Calculated properties

Crystal & Space group & Case & Functional & Remark & Result \\
\hline
dehydrated amorphous SiO2 with strained, exposed Si sites and 1.4 free OH/nm² & - & O atom (bonded to C, and to Si of the surface) of intact adsorbed acetylacetone (enol), surface concentration Γ = 0.69 nm⁻² & HSE06 ΔSCF on r2SCAN+rVV10 geometries & not checked against measurements; one small patch, and a learned potential made the glass; the surface is metastable, as it has a lower form; at best metastable, as a reacted form is lower & ΔEB(O 1s) vs. C-bound O in Hacac(g) 1.61 eV \\
intermetallic La7Pt3 & P63mc & cell and coordinates from the r²SCAN meta-GGA & HSE06 & - & ⟨vF⟩ 2.49 ×10⁵ m/s \\
SbO(OH)2(g) dissociating to SbO(OH)(g) and OH(g) & - & - & B2GP-PLYP-D3(BJ)//ωB97X-D3(BJ) & not checked against measurements & energy required to break the bond at T = 0 K 1.67 eV \\
dissociation of adsorbed O3 into adsorbed O2 and O on O-precovered Ir(111) (9.7 O atoms per nm²) & - & simulation cell of 1.03 nm² in the surface plane & optB88-vdW//rev-vdW-DF2 & the same calculation in rev-vdW-DF2 missed its lab check on clean surfaces' barriers; the layer rearranges into a higher form than its reference, and a lower one may exist; the search may have missed a lower arrangement of the layer; the barrier may be too low, as DFT didn't follow the whole path & reverse activation energy relative to the separately adsorbed products 1.02 eV; Ea,app (from the gas-phase reactant) -1.61 eV \\
Si-substituted perovskite SrTiO3 (1 Si on Ti sites per 4 formula units) & - & fully relaxed, space group P4/m & r2SCAN+rVV10 & not checked against measurements & effective coordination number of Si 6; maximum displacement d_max of Si from its ideal site 0.00 angstrom; mean Ti–X distance (X = bonded atom) 1.945 angstrom; minimum Ti bond distance d_min 1.906 angstrom; effective coordination number of Ti 5.9; maximum displacement d_max of Ti from its ideal site 0.00 angstrom \\
gaseous CrBr2⁺ & - & quartet, cation of: chromium dibromide & ωB97M-V//ωB97X-D3(BJ) & - & E(sextet) − E(quartet) 0.18 eV \\
gas-phase reaction AlEt2Cl + H2O → AlEtCl(OH) + C2H6 & - & - & r2SCAN-D4//PBE0-D3(BJ) & not checked against measurements & ΔH(298 K) of reaction -150.0 kJ mol⁻¹ \\
t-phase (P42/nmc) ZrO2 with Ge dopants on 12.5% of cation sites filling adjacent cation planes in turn, planes normal to b in the polar phase & - & unstrained Zr28Ge4O64 supercell & HSE06 & not checked against measurements & pseudocubic short-axis length 5.018 angstrom; intermediate pseudocubic lattice constant 5.074 angstrom; longest edge of the pseudocubic cell 5.164 angstrom \\
the reaction Ni(CO)4* → Ni(CO)3* + CO* on Al/Ni-terminated NiAl(110) precovered with 22.4 Ni per nm² & - & 0.94 nm² cell & harmonic transition-state theory on rev-vdW-DF2 & this method missed its lab check on clean surfaces' barriers; the surface itself rearranges; an adsorbed state may be short-lived; it may split as it lands; may be too fast, as any rise to the separated fragments isn't counted & 200 °C forward rate constant, log10(k/s⁻¹) 9.0; 300 °C forward rate constant, log10(k/s⁻¹) 9.7; 400 °C forward rate constant, log10(k/s⁻¹) 10.1 \\
intermetallic TiAl3 & I4/mmm & Zn diffusing by the vacancy mechanism, replacing aluminum, with an aluminum-site vacancy as its partner & PBEsol on r2SCAN geometries & not checked against measurements; the host rearranges differently round the pair and the lone vacancy & Eb(solute–vacancy), with Eb > 0 for attraction 0.18 eV \\
Au & Fm-3m & Ge on Au's site next to a vacancy of Au, in the lowest form on its migration path & RPBE & a rival form or path lies close; the same calculation in PBEsol missed its lab check & V_rel -6.5 Å^3 \\
Ta(N(CH3)2)3 adsorbed on N-terminated ε-TaN(10-11) & - & - & rev-vdW-DF2 & this method missed its lab check & reaction energy to form it from solid tantalum and gaseous CH4, NH3 and H2 1.69 eV \\
solid Rh(C15H21Si) (C15H21Si has SMILES CC1=C(C)C(C[Si](C)(C)c2ccc[cH-]2)=C1C) & - & molecular solid, space group: P-1, formula units per primitive cell: 4, packing: hypothetical, from the Co analog & r2SCAN+rVV10//rev-vdW-DF2 & the same calculation in rev-vdW-DF2 missed its lab check on differences between like compounds & energy of sublimation in the static-lattice approximation 110.3 kJ mol⁻¹; Δ_subH at 298 K (approximated by static Δ_subE − 2RT) 105.4 kJ mol⁻¹ \\
Ga-Zn-O in the amorphous phase (Ga:Zn at. ratio 2:1) & - & O atom (neighbours Ga at 1.82 Å (which has 3 O), Zn at 1.96 Å (4 O), Zn at 2.15 Å (4 O), Zn at 2.26 Å (4 O); 2.37 Å from the defect) at an O vacancy (charge +1; the missing O was bonded to 2 Ga and 1 Zn; nearest metals Ga at 1.7 Å, Ga at 1.8 Å, Zn at 2.2 Å, Zn at 3.0 Å and Ga at 3.0 Å) & r²SCAN & a learned potential made the glass; this form is never the stable one in HSE06 & spin-up minus spin-down s-electron count in the atomic PAW sphere 0.004 electrons; p-projected spin density integrated over the atomic PAW sphere 0.052 electrons \\
Cu & Fm-3m & free-standing 0.76 nm thick (110) film, 6 atomic layers, with 5.5 H atoms/nm² adsorbed in an ordered layer on the top face, 300 K, current along [1-10] & PBEsol on rescaled r2SCAN geometries & not checked against measurements & width-normalised ballistic conductance for a chemical potential shift of -0.2 eV 8.07 G₀/nm; width-normalised ballistic conductance for a chemical potential shift of -0.1 eV 7.54 G₀/nm; width-normalised ballistic conductance for a chemical potential shift of +0.1 eV 7.38 G₀/nm; width-normalised ballistic conductance for a chemical potential shift of +0.2 eV 7.33 G₀/nm \\
corundum (Al2O3) & - & Fe_Al defect, charge +1, spin 1, about C1 symmetry, nucleus: O with 3 Al at 1.88 to 2.01 Å and 1 Fe at 1.92 Å, 1.92 Å from the atom with the most spin & HSE06 & - & principal component of A(¹⁷O) with the smallest absolute value -1.33 MHz; oxygen-17 hyperfine interaction tensor eigenvalue with the middle absolute value -6.23 MHz; ¹⁷O A-tensor eigenvalue of largest magnitude 7.11 MHz; core-polarization contribution to the ¹⁷O isotropic hyperfine coupling constant -2.23 MHz \\
free-standing (100) slab of polar orthorhombic (Pca21) ZrO2 with 6 cation layers & - & polar axis along c, 1 NH3 adsorbed on each surface per 26 Å² cell & r2SCAN on r2SCAN+rVV10 geometries & not checked against measurements; sensitive to the arrangement of H & abs. face-to-face vacuum-level offset 0.00 eV \\
dissociation of adsorbed CH2CCH2 into adsorbed CH2CCH and an adsorbed H atom on Si-terminated MnP-type RhSi(011) (axes b < a < c) & - & - & r2SCAN+rVV10//rev-vdW-DF2 & the same calculation in rev-vdW-DF2 missed its lab check & activation barrier relative to the adsorbed reactant 1.08 eV; Ea,app (from the gas-phase reactant) -0.99 eV \\
BF3 adsorbed on bare monoclinic HfO2(-111) & - & coverage 0.76 per nm², intact & r2SCAN+rVV10 & - & shortest interfacial F-Hf bond, adsorbate F to substrate Hf 2.23 angstrom; shortest interfacial B-O bond, adsorbate B to substrate O 1.41 angstrom; largest Δd(B-F) on adsorption 0.195 angstrom \\
amorphous indium gallium zinc oxide with an atomic ratio of In:Ga:Zn = 3:1:2 & - & In atom (bonded to 6 O; to 5 O without the defect; 3.85 Å from the defect) at an O vacancy holding one H (charge -1; as H on metal; the missing O was bonded to 2 In and 2 Zn; nearest metals In at 1.3 Å, In at 1.7 Å, In at 2.8 Å, Zn at 3.8 Å and Ga at 3.8 Å) & HSE06 on r2SCAN geometries & such values missed their lab check, which had only other elements; a learned potential made the glass; metals trap two of the electrons, and in HSE06 such forms are almost never as stable as charge +1 & C_Q(¹¹⁵In) 191 MHz \\
near-interface O vacancy with added NH, for a-Al2O3 on a-InGaZnO4 & - & in the amorphous InGaZnO4, 2.4 Å away from interface 1 & TASK & one site in one model; the glass itself may hold the carrier; the same calculation in HSE06 missed its lab check & thermodynamic transition level ε(+2/0) relative to the valence band maximum of amorphous InGaZnO4 0.05 eV \\
near-interface O vacancy with added NH, for a-HfO2 on a-InGa3Zn2O8 & - & in the amorphous HfO2, 0.2 Å away from interface 1 & r²SCAN & one site in one model; the passivant doesn't stay bonded at the defect; this method missed its lab check & O–H interatomic distance, q = +4 0.965 angstrom; harmonic ν(O-H) at charge state +4 3753 1/cm; anharmonic O-H stretch wavenumber, charge state +4 3578 1/cm; harmonic O-D stretch wavenumber at charge state +4 2732 1/cm; ν_anh(O-D), charge +4 2639 1/cm \\
tungsten silicide (WSi2) & I4/mmm & randomly located hydrogen interstitial defects (H_i), concentration of 3.2 per 100 host sites & GGA-PBEsol & - & crystallographic density Dx 9.88 g/cm^3; volume change relative to the perfect crystal with the same number of lattice sites (uncertainty at least 0.5 percentage points) 0.8 % \\
the reaction SiCl2CH3* → SiClCH3* + Cl* on W(110) & - & - & harmonic transition-state theory on RPBE//rev-vdW-DF2 & further bonds break past the saddle & 200 °C forward rate constant, log10(k/s⁻¹) 11.6; 300 °C forward rate constant, log10(k/s⁻¹) 11.8; 400 °C forward rate constant, log10(k/s⁻¹) 12.0; log10 of the site-normalized backward rate constant in s⁻¹ at unit coverages, 300 °C 8.5 \\
hydroxylated wurtzite ZnO(0001) (5.6 bridging OH/nm²) & - & surface Zn atom (bonded to 3 O, and to N of the adsorbate; 1.1 Å below the adsorbate-free surface's top heavy atom) beside the adsorbed product of the step OH* + aniline → NHPh* + H2O, surface concentration Γ = 0.92 nm⁻² & r2SCAN on r2SCAN+rVV10 geometries & the slab has an unscreened polarization field; the product may have lower forms & ground-state Bader charge of Zn 1.26 e; Bader charge on Zn in the core-hole state, including the charge of the hole 1.84 e \\
SiH3CH3 surface species on a NbSi2(10-12) slab with silicon termination & - & - & rev-vdW-DF2 & - & zero-point energy change on adsorption (ΔZPE) -0.01 eV; Bader charge on the adsorbate (net) -0.44 e; adsorbate-induced work function change, one adsorbate per 1.53 nm² -0.26 eV; harmonic ν_max of the adsorbate 3032 1/cm \\
amorphous indium gallium zinc oxide with an atomic ratio of In:Ga:Zn = 1:1:4 & - & O atom (bonded to 1 In and 3 Zn; 3.04 Å from the defect) at an O vacancy holding one H (charge -1; as H on metal; the missing O was bonded to 4 Zn; nearest metals Zn at 1.1 Å, Zn at 1.6 Å, Zn at 2.2 Å, Zn at 3.2 Å and Zn at 3.3 Å) & HSE06 on r2SCAN geometries & such values missed their lab check; a learned potential made the glass; metals trap two of the electrons, and in HSE06 such forms are almost never as stable as charge +1; includes a lasting rearrangement of the glass & ¹⁷O NMR quadrupolar coupling parameter C_Q 2.66 MHz \\
Se⁻ production from gas-phase SeBr by electron attachment with Br atom loss & - & - & r2SCAN-D4//ωB97X-D3(BJ) & not checked against measurements & thermochemical onset at 0 K 0.44 eV \\
amorphous indium gallium zinc oxide with an atomic ratio of In:Ga:Zn = 5:1:3 & - & Zn atom (bonded to 4 O; 3.72 Å from the defect) at interstitial H (charge -1; as H on metal; nearest metals In at 1.8 Å, Zn at 1.9 Å, In at 2.3 Å, Ga at 2.5 Å and Zn at 3.4 Å) & r²SCAN & such values missed their lab check; a learned potential made the glass; usually not the lowest form at this charge & ⁶⁷Zn quadrupole coupling C_Q (eQV_zz/h) 9.7 MHz; quadrupolar asymmetry 0.89 \\
AlCl3 adsorbed on zinc-blende ZnS(110), with one H2S for each top Zn, a third of them split into SH and H & - & coverage 0.82 × 10¹⁴ cm⁻², molecular state & rev-vdW-DF2//r2SCAN+rVV10 & not checked against measurements; counts from the monomer, though the vapour can be largely dimers & adsorbate binding energy Eb (more negative = stronger binding) -1.47 eV \\
gas-phase reaction NbF3 → NbF2 + F & - & - & a collision-limit estimate on r2SCAN-D4//PBE0-D3(BJ) & not checked against measurements; a ground state's spin is unsure & upper limit of log10 k∞ (k∞ in s⁻¹) at 200 °C -45.2; upper limit of log10 k∞ (k∞ in s⁻¹) at 300 °C -34.5; upper limit of log10 k∞ (k∞ in s⁻¹) at 400 °C -27.0 \\
gaseous Hf(CH2tBu)Cl3 & - & name: trichloro(neopentyl)hafnium & ωB97M-V without VV10//ωB97X-D3(BJ) & - & dipole moment 1.93 D \\